Calculated properties

4H-silicon carbide (P63mc), carbon-on-silicon antisite neighboring carbon-site chlorine (CSi–ClC), on the hexagonal site of C and the quasi-cubic site of Si, net spin 1 μB at charge +2 and 0 μB at charge +1, in a metastable form at charge +2 | DD-r2SCAN (remark: such values missed their lab check) | vertical transition energy for radiative electron capture, initial charge state +2 0.83 eV | vertical optical transition energy for electron ionization at q = +1 2.07 eV | vertical emission energy for radiative capture of a hole by the defect in charge state +1 1.43 eV | vertical photoionization energy for hole emission from charge state +2 2.67 eV
amorphous HfO2 with 6.7 OH per nm², band of the O-H stretch of OH bonded to Hf and Mo (one mode per cell) at the reacting site after the step O-H* + MoO2Cl2 → O-MoO2Cl* + HCl, 1.2 nm² cell | rev-vdW-DF2 (remark: one small patch, and a learned potential made the glass; the product may have lower forms) | mean length of the bonds involved in the stretch 0.979 Å
a-InZnO (In:Zn = 1:5), O atom (bonded to 4 Zn; 2.97 Å from the defect) at an O vacancy holding one H (charge -1; as H on metal; the missing O was bonded to 1 In and 3 Zn; nearest metals Zn at 1.8 Å, Zn at 2.0 Å, Zn at 2.2 Å, In at 2.7 Å and Zn at 3.0 Å) | r²SCAN (remark: not checked against measurements; a learned potential made the glass; it may ionize in a larger cell; metals trap two of the electrons, and in HSE06 such forms are almost never as stable as charge +1; includes a lasting rearrangement of the glass; without the cell's charged background, about 0.2 eV higher per unit of positive charge; with the core hole its sign may differ) | initial-state ΔBE(O 1s) vs. the O mean in the defect-free film 0.62 eV | O 1s binding energy shift in the initial-state approximation, relative to the same atom without the defect 0.07 eV
amorphous form of Ga2O3, O atom (bonded to 3 Ga; 2.61 Å from the defect) at an O vacancy with one H 2.5 Å away (charge -1; as H on metal; the missing O was bonded to 3 Ga; the metals nearest to the vacant site are Ga at 1.1 Å, Ga at 1.6 Å, Ga at 2.5 Å, Ga at 3.1 Å and Ga at 3.4 Å) | LAK on r2SCAN geometries (remark: such values missed their lab check; a learned potential made the glass; metals trap two of the electrons) | ¹⁷O quadrupole coupling C_Q (eQV_zz/h) 5.24 MHz
zinc-blende gallium phosphide, phosphorus-site oxygen neighboring gallium-site silicon (OP–SiGa), charge -1, spin 1/2, about C1 symmetry, nucleus: O with 1 Si at 1.60 Å and 1 Ga at 1.94 Å, part of the defect, 2.87 Å from the atom with the most spin | HSE06 (remark: this charge is never the stable one) | ¹⁷O quadrupole coupling constant -6.25 MHz | quadrupolar asymmetry parameter ηQ 0.15 | spin density integrated over the atom's Voronoi cell 0.033 electrons | PAW-sphere s spin population of the atom 0.001 electrons | p contribution to the site's PAW-sphere spin magnetisation 0.016 electrons
HF* → F* + H* on Rh(100) | optB88-vdW//rev-vdW-DF2 (remark: not checked against measurements) | surface reaction energy ΔE, each adsorbate in its own cell -0.47 eV
gas-phase dissociative electron attachment e⁻ + Hf(OMe)4(NMe3) → Hf(OMe)3(NMe3)⁻ + OCH3 | r2SCAN-D4//ωB97X-D3(BJ) (remark: not checked against measurements) | thermodynamic threshold energy at 0 K 5.09 eV
Si vacancy–H complex near the Si4O5N2/Si(001) interface, 1.0 Å into the Si from interface 1 | HSE06 (remark: one site in one model; the defect moves or rebonds away from this site; not checked against measurements) | binding energy Eb vs. H_i located 5.5 Å into the Si (EF at the Si CBM, positive = bound) 2.30 eV
Ru substituting for Se in free-standing monolayer 2H-MoSe2 | rev-vdW-DF2 (remark: such values missed their lab check) | (1+/0) CTL above the VBM 0.16 eV | (1+/0) CTL below the CBM 1.33 eV | charge-state transition energy E(+1/0) on the absolute vacuum scale -5.37 eV | (0/1-) CTL above the VBM 1.06 eV | (0/1-) CTL below the CBM 0.43 eV | charge-state transition energy E(0/-1) on the absolute vacuum scale -4.47 eV
bare Cu(110), ordered monolayer of the carboxylic acid C7H6O2 (R-COOH → RCOO* + ½ H2, R = phenyl), 3.19 molecules per nm², 2 per cell | rev-vdW-DF2 | mean count of surface attachment bonds 3.5 per molecule | average O–Cu bond length (molecule–surface) 2.04 Å | average C–Cu bond length (molecule–surface) 2.40 Å
gas-phase reaction InCp + HCl = InCl + CpH | ωB97X-D3(BJ) | ΔrS(298 K, 1 bar) 23.4 J/(mol K) | change in zero-point energy on reaction 10.4 kJ/mol
2H-aluminum nitride, aluminum-site scandium neighboring aluminum-site titanium (ScAl–TiAl), charge 0, spin 1/2, about Cs symmetry, nucleus: Al with 4 N at 1.88 to 1.91 Å, 3.02 Å from the atom with the most spin | HSE06 (remark: the isotropic part lacks core polarization) | aluminum-27 A-tensor principal value closest to zero 23.7 MHz | intermediate-magnitude principal value of the ²⁷Al hyperfine tensor 24.5 MHz | largest-magnitude principal value of the ²⁷Al hyperfine tensor 27.4 MHz
ZrN (Fm-3m), Bi migration by the vacancy mechanism, on Zr's site, paired with a vacancy of Zr | RPBE on r2SCAN geometries (remark: not checked against measurements) | vacancy–solute binding energy, positive for attraction 0.30 eV
Si3H8 adsorbed on Si-terminated NbSi2(10-12) precovered with 5.2 I per nm², 1.53 nm² cell | rev-vdW-DF2 (remark: this method missed its lab check on clean surfaces; an adsorbed state may be short-lived; it may split as it lands; it binds differently on the clean surface) | change in adsorbate binding energy from the clean surface (positive = weakened, negative = strengthened) 0.97 eV
an O vacancy with added 2 F near the interface of amorphous Al2O3 on monolayer MoS2, 1.5 Å into the amorphous Al2O3 from interface 1 | HSE06+D3(BJ) (remark: one site in one model) | integrated spin density in charge state 0 0.00 μB
Si0.5Ge0.5(100)-(2×1), with one H on each dimer atom, then modified (added HF: 4.9 per nm²), recoil ejection of H from the surface, kick along the outward normal to the H atom, which has 1 H-Ge bond to the surface and lies 0.91 Å below the highest atom, 1.22 nm² cell at 0 K | r²SCAN (remark: Bader's method divides the host's own bonds unreliably) | mean Bader charge on the bonded Ge neighbors before the kick 0.42 e
Ni(tmeda)Cl2* + Al(C2H5)3* -> Ni(tmeda)Cl* + Al(C2H5)3Cl* on the Al-terminated (100) surface of NiAl, tmeda: tetramethylethylenediamine | harmonic transition-state theory on optB88-vdW//rev-vdW-DF2 (remark: the same calculation in rev-vdW-DF2 missed its lab check on barriers; the barrier may be far too high, as the path may not begin at the reactant's lowest pose) | lg(kf/s⁻¹) at 200 °C, site-normalised, unit coverages 6.3 | lg(kf/s⁻¹) at 300 °C, site-normalised, unit coverages 7.5 | lg(kf/s⁻¹) at 400 °C, site-normalised, unit coverages 8.3 | log10 kb (s⁻¹ per site, unit coverages) at 300 °C 5.1
monoclinic zirconia, zirconium-site niobium neighboring the oxygen vacancy (NbZr–VO), charge -2, spin 1/2, on the O site with 4 Zr at a mean 2.21 Å, about C1 symmetry, nucleus: O with 2 Zr at 1.99 to 2.08 Å and 1 Nb at 2.32 Å, 2.32 Å from the atom with the most spin | r2SCAN on HSE06 geometries | ¹⁷O quadrupole coupling constant -0.62 MHz | spin density integrated over the atom's Voronoi cell 0.015 electrons
N2O* on PF3-precovered Mo(110), 3.6 PF3 nm⁻², 1.12 nm² cell | optB88-vdW//rev-vdW-DF2 (remark: the same calculation in rev-vdW-DF2 missed its lab check on clean surfaces; an adsorbed state may be short-lived; only a state on top of the layer, and a chemisorbed one may have been missed; it may split as it lands) | ΔE_ads (negative for stable adsorption) -0.19 eV
rutile TiO2 (P42/mnm), Pd on Ti's site, charge +1, spin 1/2, about C1 symmetry, nucleus: Ti with 6 O at 1.89 to 2.04 Å, 4.57 Å from the atom with the most spin | PBEsol on HSE06 geometries (remark: hardly checked against measurements for such a metal; a lower, rearranged state exists) | ⁴⁷Ti isotropic hyperfine coupling constant -0.13 MHz | ⁴⁷Ti anisotropic hyperfine coupling b (A∥ = a + 2b) -0.08 MHz
rhombohedral antimony telluride (R-3m), tellurium-site bismuth (BiTe), on the 6c site with 3 Sb neighbours at a mean 3.00 Å | DD-RSH-CAM + a hydrogenic model with r2SCAN's band mass (remark: an unsure finite-size correction; spin-orbit coupling matters here, and is left out; this method missed its lab check) | (0/1-) CTL above the VBM 0.00 eV | (0/1-) CTL below the CBM 0.28 eV
free-standing (100) slab of tetragonal (P42/nmc) Hf0.5Zr0.5O2 with 8 cation layers, indexed on a 3.6 × 3.6 × 5.2 Å cell, Hf and Zr in alternate planes, with 1 HCl taken up on each face per 37 Å² cell | one-shot HSE06 on r2SCAN+rVV10 orbitals and geometries (remark: not checked against measurements; the bare film is only metastable; sensitive to the arrangement of H) | Δ(E_vac − E_VBM) relative to the bare film (bulk VBM, mean of the two faces) 0.93 eV
wurtzite ZnS with Mg on 25% of the cation sites, stress-free, one quasi-random Zn36Mg12S48 cell | HSE06 (remark: not checked against measurements) | static k value perpendicular to the c-axis at fixed strain 7.65 | εzz (static, z ∥ c) at constant strain 8.16 | εxx^∞ (x ⊥ c) 4.70 | ε∞,∥ 4.79
Si-O hydrolysis step in acidic wet etching of SiO2 (modeled by the Si(OSiH3)(OH)2-OSiH3 cluster) with aqueous H3O⁺, 2 further explicit waters, etchant at 1 mol/L, associative path | ωB97M-V/C-PCM//B3LYP-D4 (remark: this method missed its lab check; probably too high, as the hydronium must stay beside the bond) | G_rel of the reactant complex (RC) at 25 °C, with the infinitely separated reactants set to zero 23.8 kJ/mol | Gibbs free energy difference ΔG at 25 °C of transition state 1 (Si-O formation accompanied by H transfer) with respect to the sum of the isolated reactants 81.6 kJ/mol | ΔG of the adduct intermediate with respect to the separate reactants at 25 °C 69.6 kJ/mol | Gibbs free energy of TS2 (Si–O bond cleavage with H transfer) relative to the separated reactants at 25 °C 77.8 kJ/mol | Gibbs free energy change from the separated reactants to the product complex at 25 °C 46.3 kJ/mol
amorphous SnO2 network, reaction Sn-O + H2O → Sn-OH + H-O of one molecule with one Sn-O bond, at one 1.93 Å bond picked for a low transition state, with the attacked Sn bonded to 5 O, and the leaving O to 2 Sn at an angle of 128° to the bond | r2SCAN on r2SCAN+rVV10 geometries (remark: not checked against measurements; a learned potential made the glass; the search is unsure in glasses with a metal) | ΔE(free molecule + empty glass → pre-reaction complex) -0.29 eV
α-cristobalite SiO2(101) with 4.9 single silanols per nm², reaction Al-O-H* + LaCp3 → Al-O-La(C5H5)2* + CpH (next cycle's ligand exchange; following O-H* + AlMe3 → O-AlMe2* + CH4 and then O-AlMe2* + H2O → O-AlMe(OH)* + CH4 and then O-AlMe(OH)* + H2O → O-Al(OH)2* + CH4; the grafted Al is bonded to one O and one OH of the surface), 1.63 nm² cell | transition-state theory on HSE06-D3(BJ)//r2SCAN+rVV10 (remark: r2SCAN+rVV10 missed its lab check on barriers; the products lie above the transition state; the reference surface relaxed to a lower form; the starting fragment isn't quite the equation's) | log10 of the rate constant (s⁻¹) for reaction from the adsorbed state at 100 °C 7.3 | log10 of the rate constant (s⁻¹) for reaction from the adsorbed state at 200 °C 8.5 | log10 of the rate constant (s⁻¹) for reaction from the adsorbed state at 300 °C 9.3 | log10 of the rate constant (s⁻¹) for reaction from the adsorbed state at 400 °C 9.9
wz-AlN:Ca,Ti with 8.33% Ca and 8.33% Ti as percentages of all cation sites, (0001) film at 0% biaxial strain, one quasi-random Al40Ca4Ti4N48 cell, lowest unconstrained path found for polarization reversal in 48 formula units | r²SCAN (remark: not checked against measurements) | ferroelectric switching barrier 78.7 meV per formula unit
interface-adjacent O vacancy for o-Hf0.5Zr0.5O2(100) on a-Al2O3, 0.1 Å into the orthorhombic Hf0.5Zr0.5O2 from interface 2, at a site bonded to 1 Al + 1 Hf + 1 Zr, Fermi level at the VBM of orthorhombic Hf0.5Zr0.5O2, against O2 molecules | HSE06 (remark: one site in one model; not checked against measurements) | formation energy for a defect charge of +2 -2.25 eV | formation energy for a defect charge of +1 2.38 eV | formation energy for a defect charge of 0 6.34 eV
SiO2/4H-SiC(1-100) stack, C atom (bonded to 4 Si at 1.88 to 1.92 Å; 4.8 Å from the defect's centre; 1.0 Å into the 4H-SiC from the interface) at interstitial H (charge +1; 1.3 Å into the amorphous SiO2 from the interface) in a stack | HSE06 ΔSCF (remark: atoms' shifts narrowly missed their lab check; one small model of the interface) | ΔEB(C 1s) relative to the mean EB inside the 4H-SiC without the defect 0.62 eV
a single Bi adatom on bare CoSi2(111), ending in a Si-Co-Si trilayer | rev-vdW-DF2 (remark: the same calculation in r2SCAN+rVV10 missed its lab check on barriers) | ΔE_hop, easy direction 0.582 eV
amorphous Ga-Zn oxide (Ga:Zn = 1:5), Zn atom (bonded to 4 O; 1.55 Å from the defect) at an O vacancy (charge +2; the missing O was bonded to 4 Zn; nearest metals Zn at 1.6 Å, Zn at 1.9 Å, Zn at 2.2 Å, Zn at 2.5 Å and Zn at 3.1 Å) | HSE06 on r2SCAN geometries (remark: such values missed their lab check; a learned potential made the glass; includes a lasting rearrangement of the glass) | ⁶⁷Zn NMR quadrupolar coupling parameter C_Q 37.4 MHz
otherwise adsorbate-free Si(001)(2×1), band of the Sn-H stretch of SnH bonded to three Si (one mode per cell) at the reacting site before the step H* + H* → H2(g) (at the two atoms of one dimer (Si-H and Sn-H)), 2.4 nm² cell | PBEsol | harmonic vibrational wavenumber ν̃ 1826 cm^-1